Calculated properties

[r2SCAN+rVV10] hydroxylated monoclinic ZrO2(-111), with 4.5 bridging OH per nm², C atom (in C11H19O2; bonded to H and 2 C) of reacted 2,2,6,6-tetramethyl-3,5-heptanedione (enol) (split into C11H19O2 (on Zr) and H (on O)), coverage 0.56 per nm² (remark: other products may be lower): C–H bond length = 1.08 Å, shortest C–C bond length = 1.39 Å, longest C–C bond length = 1.42 Å, vertical distance above the highest heavy atom of the adsorbate-free surface = 2.6 Å
[r2SCAN+rVV10] clean (111) surface of iridium, C atom (in C7H9; bonded to H and 2 C, and to Ir of the surface; C-C 1.49 to 1.50 Å, C-surface Ir 2.12 Å) of the adsorbed product of the step Ru(EtCp)2 → Ru(EtCp)* + EtCp*, surface coverage 0.98 nm⁻² (remark: the product may have lower forms): C–H bond length = 1.09 Å, vertical distance above the highest heavy atom of the adsorbate-free surface = 2.1 Å